Computed values

amorphous InGaZnO_x (In/Ga/Zn molar ratio 4/2/3), O atom (of a hydroxyl; neighbours Zn at 1.98 Å (which has 4 O), Zn at 2.05 Å (4 O), Zn at 2.06 Å (4 O); H at 0.989 Å; 0.99 Å from the defect) at interstitial H (charge +1; as a hydroxyl; nearest metals Zn at 2.3 Å, Zn at 2.4 Å, Zn at 2.8 Å, In at 2.9 Å and Zn at 2.9 Å) by LAK with a full core hole on r²SCAN geometries (remark: such values missed their lab check; a learned potential made the glass) → chemical shift of the O K absorption edge onset vs. the same atom with the defect absent 1.63 eV, O K-edge XAS spectral centroid relative to that of the same atom in the absence of the defect 0.82 eV
amorphous InGaZnO4 of low density (5.53 g/cm³), O atom (neighbours Ga at 1.81 Å (which has 4 O), Zn at 1.99 Å (4 O), In at 2.06 Å (4 O); 1.8 Å from the defect) at an O vacancy (charge +2; the missing O was bonded to 3 In and 1 Ga; nearest metals Ga at 2.1 Å, In at 2.4 Å, In at 2.4 Å, In at 2.6 Å and In at 3.1 Å) by LAK with a full core hole on r²SCAN geometries (remark: such values missed their lab check; a learned potential made the glass) → chemical shift of the O K absorption edge onset vs. the same atom with the defect absent 0.67 eV, O K-edge XAS spectral centroid relative to that of the same atom in the absence of the defect -0.13 eV
amorphous InGaZnO_x (In/Ga/Zn molar ratio 5/1/6), O atom (neighbours Zn at 1.89 Å (which has 4 O), Zn at 1.91 Å (4 O), Zn at 2.07 Å (3 O), In at 2.21 Å (7 O); 2.88 Å from the defect) at an O vacancy (charge 0; the missing O was bonded to 1 In and 3 Zn; nearest metals In at 1.5 Å, Zn at 1.5 Å, Zn at 2.4 Å, Zn at 2.9 Å and In at 3.5 Å) by LAK with a full core hole on r²SCAN geometries (remark: such values missed their lab check; a learned potential made the glass; it may ionize in a larger cell) → chemical shift of the O K absorption edge onset vs. the same atom with the defect absent 0.49 eV, O K-edge XAS spectral centroid relative to that of the same atom in the absence of the defect 0.24 eV
In-Ga-O in the amorphous phase (In:Ga at. ratio 3:1), O atom (neighbours In at 2.15 Å (which has 5 O), In at 2.16 Å (5 O), In at 2.30 Å (6 O), In at 2.33 Å (6 O); 1.95 Å from the defect) at an O vacancy (charge +2; the missing O was bonded to 4 In; nearest metals In at 2.0 Å, In at 2.2 Å, In at 2.3 Å, In at 3.0 Å and Ga at 3.2 Å) by r²SCAN with a full core hole (remark: such values missed their lab check; a learned potential made the glass) → chemical shift of the O K absorption edge onset vs. the same atom with the defect absent -0.22 eV, O K-edge XAS spectral centroid relative to that of the same atom in the absence of the defect -0.17 eV
amorphous In-Ga-Zn oxide (In:Ga:Zn = 1:2:1), O atom (neighbours Zn at 1.98 Å (which has 5 O), Ga at 2.01 Å (5 O), In at 2.18 Å (5 O), In at 2.25 Å (5 O); 2.79 Å from the defect) at an O vacancy (charge +2; the missing O was bonded to 3 In; nearest metals In at 2.3 Å, In at 2.5 Å, In at 2.7 Å, Ga at 3.3 Å and Ga at 3.9 Å) by LAK with a full core hole on r²SCAN geometries (remark: such values missed their lab check; a learned potential made the glass) → chemical shift of the O K absorption edge onset vs. the same atom with the defect absent -0.46 eV, O K-edge XAS spectral centroid relative to that of the same atom in the absence of the defect -0.18 eV
amorphous InGaZnO_x (In/Ga/Zn molar ratio 2/1/2), O atom (neighbours Zn at 1.96 Å (which has 4 O), In at 2.08 Å (5 O), In at 2.09 Å (6 O); 3.01 Å from the defect) at an O vacancy (charge 0; the missing O was bonded to 1 In and 2 Ga; nearest metals Ga at 1.6 Å, Ga at 1.6 Å, In at 2.7 Å, Ga at 3.2 Å and Zn at 3.3 Å) by r²SCAN with half a core hole (remark: such values missed their lab check; a learned potential made the glass) → chemical shift of the O K absorption edge onset vs. the same atom with the defect absent -0.18 eV, O K-edge XAS spectral centroid relative to that of the same atom in the absence of the defect 0.17 eV
In-Zn-O in the amorphous phase (In:Zn at. ratio 1:1), O atom (neighbours In at 2.05 Å (which has 5 O), In at 2.09 Å (5 O), In at 2.18 Å (6 O); 2.54 Å from the defect) at an O vacancy (charge 0; the missing O was bonded to 4 In; nearest metals In at 1.9 Å, In at 2.1 Å, In at 2.2 Å, In at 2.4 Å and Zn at 3.5 Å) by r²SCAN with half a core hole (remark: such values missed their lab check; a learned potential made the glass; it may ionize in a larger cell) → chemical shift of the O K absorption edge onset vs. the same atom with the defect absent -0.50 eV, O K-edge XAS spectral centroid relative to that of the same atom in the absence of the defect -0.47 eV
amorphous In-Ga-Zn oxide (In:Ga:Zn = 1:1:4), O atom (neighbours Zn at 1.87 Å (which has 4 O), Zn at 1.89 Å (4 O), Zn at 1.89 Å (5 O); 1.98 Å from the defect) at an O vacancy (charge +2; the missing O was bonded to 1 Ga and 3 Zn; nearest metals Zn at 1.8 Å, Zn at 2.3 Å, Zn at 2.3 Å, Ga at 2.3 Å and Ga at 3.2 Å) by r²SCAN with a full core hole (remark: such values missed their lab check; a learned potential made the glass; includes a lasting rearrangement of the glass) → chemical shift of the O K absorption edge onset vs. the same atom with the defect absent -0.16 eV, O K-edge XAS spectral centroid relative to that of the same atom in the absence of the defect -0.11 eV
amorphous InGaZnO_x (In/Ga/Zn molar ratio 1/1/2), O atom (neighbours Zn at 1.83 Å (which has 3 O), Ga at 1.85 Å (4 O), Zn at 1.95 Å (5 O); 3.48 Å from the defect) at an O vacancy (charge +2; the missing O was bonded to 1 Ga and 2 Zn; nearest metals Zn at 2.4 Å, Zn at 2.5 Å, Ga at 3.0 Å, Zn at 3.6 Å and Zn at 3.6 Å) by r²SCAN with half a core hole (remark: such values missed their lab check; a learned potential made the glass) → chemical shift of the O K absorption edge onset vs. the same atom with the defect absent -0.55 eV, O K-edge XAS spectral centroid relative to that of the same atom in the absence of the defect 0.14 eV
In-Zn-O in the amorphous phase (In:Zn at. ratio 1:3), O atom (neighbours Zn at 1.89 Å (which has 4 O), Zn at 1.98 Å (5 O), In at 2.13 Å (6 O), In at 2.22 Å (4 O); 3.19 Å from the defect) at an O vacancy (charge 0; the missing O was bonded to 2 In and 2 Zn; nearest metals Zn at 1.5 Å, In at 1.9 Å, In at 2.4 Å, Zn at 2.6 Å and Zn at 3.0 Å) by r²SCAN with a full core hole (remark: such values missed their lab check; a learned potential made the glass; it may ionize in a larger cell; includes a lasting rearrangement of the glass) → chemical shift of the O K absorption edge onset vs. the same atom with the defect absent -0.21 eV, O K-edge XAS spectral centroid relative to that of the same atom in the absence of the defect 0.10 eV
amorphous In2O3, O atom (neighbours In at 2.01 Å (which has 5 O), In at 2.06 Å (5 O), In at 2.12 Å (6 O); 2.94 Å from the defect) at an O vacancy (charge +2; the missing O was bonded to 4 In; nearest metals In at 2.5 Å, In at 2.6 Å, In at 2.6 Å, In at 2.8 Å and In at 3.3 Å) by r²SCAN with half a core hole (remark: such values missed their lab check; a learned potential made the glass) → chemical shift of the O K absorption edge onset vs. the same atom with the defect absent -0.07 eV, O K-edge XAS spectral centroid relative to that of the same atom in the absence of the defect 0.26 eV
amorphous InGaZnO_x (In/Ga/Zn molar ratio 3/1/2), O atom (of a hydroxyl; neighbours Zn at 1.99 Å (which has 5 O), In at 2.21 Å (6 O), In at 2.45 Å (6 O); H at 0.967 Å; 0.97 Å from the defect) at interstitial H (charge +1; as a hydroxyl; nearest metals Zn at 2.5 Å, Ga at 2.5 Å, In at 2.6 Å, In at 2.8 Å and In at 2.9 Å) by r²SCAN with a full core hole (remark: such values missed their lab check; a learned potential made the glass) → chemical shift of the O K absorption edge onset vs. the same atom with the defect absent 2.18 eV, O K-edge XAS spectral centroid relative to that of the same atom in the absence of the defect 0.76 eV
amorphous InGaZnO_x (In/Ga/Zn molar ratio 1/3/6), O atom (of a hydroxyl; neighbours Ga at 1.89 Å (which has 4 O), Zn at 2.00 Å (4 O); H at 0.969 Å; 0.97 Å from the defect) at interstitial H (charge +1; as a hydroxyl; nearest metals Ga at 2.4 Å, Zn at 2.4 Å, Ga at 2.6 Å, In at 2.9 Å and Ga at 3.1 Å) by r²SCAN with half a core hole (remark: such values missed their lab check; a learned potential made the glass) → chemical shift of the O K absorption edge onset vs. the same atom with the defect absent 2.58 eV, O K-edge XAS spectral centroid relative to that of the same atom in the absence of the defect 1.38 eV
amorphous In-Ga-Zn oxide (In:Ga:Zn = 2:1:1), O atom (neighbours Ga at 1.84 Å (which has 4 O), Zn at 2.01 Å (4 O), In at 2.10 Å (5 O); 2.46 Å from the defect) at an O vacancy (charge +2; the missing O was bonded to 2 In and 1 Zn; nearest metals In at 2.2 Å, Zn at 2.4 Å, In at 2.4 Å, In at 3.1 Å and Zn at 3.2 Å) by r²SCAN with half a core hole (remark: such values missed their lab check; a learned potential made the glass) → chemical shift of the O K absorption edge onset vs. the same atom with the defect absent -0.64 eV, O K-edge XAS spectral centroid relative to that of the same atom in the absence of the defect -0.27 eV
In-Ga-O in the amorphous phase (In:Ga at. ratio 1:1), O atom (neighbours Ga at 1.90 Å (which has 4 O), Ga at 1.96 Å (4 O), In at 2.27 Å (5 O), In at 2.32 Å (5 O); 2.5 Å from the defect) at an O vacancy (charge +2; the missing O was bonded to 1 In and 2 Ga; nearest metals In at 2.1 Å, Ga at 2.2 Å, Ga at 2.3 Å, Ga at 2.7 Å and Ga at 3.2 Å) by r²SCAN with half a core hole (remark: such values missed their lab check; a learned potential made the glass; includes a lasting rearrangement of the glass) → chemical shift of the O K absorption edge onset vs. the same atom with the defect absent 0.13 eV, O K-edge XAS spectral centroid relative to that of the same atom in the absence of the defect -0.62 eV